DFT results

Calculations on RbAg₂AuSe₂ (C2/m) with HISS+SOC yield a calculated bandgap energy of 2.56 eV.
Calculations on V2CSb (P63/mmc) (+4.5% biaxial strain in the (0001) plane, other dimensions held) with v2-sregTM yield a calculated bandgap energy of 0.00 eV.
Calculations on HfMn₂As₂ (I4/mmm) (-1% biaxial strain in the (110) plane) with PBEsol yield a calculated bandgap energy of 0.00 eV.
Calculations on Zn₂LaBiO₆ (R-3) (+1.8% shear strain between [11-20] and [1-100]) with evGW@r2SCAN yield a calculated bandgap energy of 4.46 eV.